Computed values

(-111)-oriented monoclinic HfO2 after surface hydroxylation (2.3 × 10¹⁴ terminal and 2.3 × 10¹⁴ bridging OH groups/cm²), O atom (in C6H19N3OTa; bonded to H and Ta, and to Hf of the surface; donating an H bond to O) of the adsorbed product of the step O-Ta(NMe2)4* + H2O → O-Ta(NMe2)3(OH)* + HNMe2 (earlier: Ta(NMe2)5 binds at O-H and loses NMe2 as HNMe2), coverage 0.76 × 10¹⁴ cm⁻² | r2SCAN ΔSCF on r2SCAN+rVV10 geometries (remark: its lab check passed, but had no case like this; the product may have lower forms) | EB(O 1s) (adsorbate-free surface E_vac = 0, calibrated to one experimental line) 536.46 eV | ΔBE(O 1s) vs. the substrate peak 1.26 eV | initial-state contribution to the O 1s core-level shift relative to the substrate peak 0.66 eV | final-state contribution to the O 1s core-level shift relative to the substrate peak 0.60 eV
initially unpassivated rhodium (100) surface with fluorine adsorbed to an areal density of 0.9 atoms/nm², surface area of 1.15 nm² per cell | RPBE//r2SCAN+rVV10 (remark: r2SCAN+rVV10 missed its lab check on level shifts) | electronic work function 5.09 eV | work function shift with respect to the unmodified surface 0.17 eV
isolated Rh adatom on Au(100) | r2SCAN+rVV10 (remark: the adatom is metastable, as it's lower once it enters or rearranges the surface; functionals disagree on its spin) | minimum adatom–Au distance in the ground-state adsorption geometry 2.61 Å | perpendicular height over the clean surface's highest atom, in the most favorable site 1.40 Å | net Bader charge at the lowest-energy adsorption site 0.16 e | magnitude of the adatom's Hirshfeld magnetic moment (spin only) at the lowest-energy site 1.03 Bohr magnetons
Zn2SnO4 (P4122), Er on Sn's site, in the growth that favours it most, with chemical potentials relative to the elements of -8.26 eV for Er and -3.41 eV for Sn | r2SCAN with HSE06 band edges (remark: the guest's 4f shell is frozen; not checked against measurements) | formation energy (charge +1, Fermi level at VBM) 2.45 eV | formation energy (charge -1, Fermi level at VBM) 3.79 eV | defect formation energy with EF halfway between the VBM and CBM 2.16 eV
Sn_Zr in a-Ni50Zr50, site average | RPBE on r2SCAN geometries (remark: not checked against measurements; a learned potential made the glass; only 2 sites gave a value) | substitution energy with bulk Sn and bulk Zr as reference states -0.44 eV
tetragonal AlTiN2 (I4_1/amd), interstitial phosphorus atom, lowest-energy site, P referenced to PH3 with H2 as by-product | r2SCAN+rVV10 on rescaled r2SCAN geometries (remark: not checked against measurements; the small cell strains the interstitial, raising its energy) | dissolution energy neglecting zero-point vibrations 7.57 eV | energy of dissolution (r2SCAN ZPVE included) 7.41 eV
amorphous Ga-Zn-O with Ga:Zn = 1:5, Zn atom (neighbours O at 1.92, 1.99 and 2.03 Å; H at 1.71 Å; nearest metal Zn at 2.93 Å; 1.71 Å from the defect) at an O vacancy holding one H (charge 0; as H on metal; the missing O was bonded to 5 Zn; nearest metals Zn at 2.0 Å, Zn at 2.2 Å, Zn at 2.2 Å, Zn at 2.4 Å and Zn at 2.5 Å) | HSE06 on r2SCAN geometries (remark: not checked against measurements; a learned potential made the glass; it may ionize in a larger cell; the isotropic part lacks core polarization; this form is never the stable one in HSE06) | zinc-67 isotropic hyperfine constant 16.4 MHz | principal ⁶⁷Zn HFCC (smallest in magnitude) 15.1 MHz | ⁶⁷Zn hyperfine principal value (intermediate in magnitude) 15.2 MHz | ⁶⁷Zn hyperfine tensor eigenvalue of greatest magnitude 18.9 MHz
amorphous In-Ga-Zn oxide (In:Ga:Zn = 2:1:1), O atom (bonded to 2 In, 1 Ga and 1 Zn; 2.78 Å from the defect) at an O vacancy with one H 3.7 Å away (charge -1; as H on metal; the missing O was bonded to 1 In, 1 Ga and 1 Zn; the metals nearest to the vacant site are In at 2.2 Å, In at 2.6 Å, Ga at 3.3 Å, Zn at 3.6 Å and Ga at 3.8 Å) | LAK on r2SCAN geometries (remark: such values missed their lab check; a learned potential made the glass; it may ionize in a larger cell; metals trap two of the electrons, and in HSE06 such forms are almost never as stable as charge +1; includes a lasting rearrangement of the glass) | C_Q(¹⁷O) 3.26 MHz
the gas-phase ligand exchange SiHI2CH3 + Al(CH3)3 → SiI2(CH3)2 + AlH(CH3)2 | transition-state theory with Eckart tunneling on ωB97M-V//ωB97X-D3(BJ) (remark: not checked against measurements) | log10 rate constant (cm3 molecule-1 s-1, 100 °C, high-P limit) -27.9 | log10 rate constant (cm3 molecule-1 s-1, 200 °C, high-P limit) -25.4 | log10 rate constant (cm3 molecule-1 s-1, 300 °C, high-P limit) -23.7 | log10 rate constant (cm3 molecule-1 s-1, 400 °C, high-P limit) -22.5
α-cristobalite SiO2(101) slab bearing 4.9 single silanols (≡Si-OH) per square nanometer of surface, band of the antisymmetric Si-O stretch of O bonded to two Si (one mode per cell) at the reacting site before the step O-SiMe3* + Si2Cl6 → O-Si(SiCl3)Cl2* + SiMe3Cl (earlier: SiMe3(NMe2) binds at O-H and loses NMe2 as HNMe2; SiCl3 = trichlorosilyl), in-plane cell area of 1.6 nm² | rev-vdW-DF2 | bond length averaged over the stretching bonds 1.640 Å
a-InGaZnO4 (cooling rate 3 K/ps), Zn atom (bonded to 4 O; 2.49 Å from the defect) at interstitial H (charge +1; as a hydroxyl; nearest metals Ga at 2.4 Å, Zn at 2.5 Å, In at 2.6 Å, In at 3.1 Å and Zn at 3.1 Å) | r2SCAN (remark: not checked against measurements; a learned potential made the glass; without the cell's charged background, about 0.2 eV higher per unit of positive charge; with the core hole its sign may differ) | initial-state Zn 1s core-level binding energy shift relative to the Zn average in the defect-free film 0.48 eV | change in the atom's initial-state Zn 1s binding energy on introducing the defect 0.22 eV
the reaction MoF6* + BH2* → MoF5* + BH2F* on Mo(111) | harmonic transition-state theory on rev-vdW-DF2 (remark: this method missed its lab check on barriers; the path may rise further; only an estimate, as no saddle converged) | lg(kf/s⁻¹) at 200 °C, site-normalised, unit coverages 8.3 | lg(kf/s⁻¹) at 300 °C, site-normalised, unit coverages 8.8 | lg(kf/s⁻¹) at 400 °C, site-normalised, unit coverages 9.2 | log10 of the reverse reaction rate per site in s⁻¹ at unit coverages and 300 °C -3.4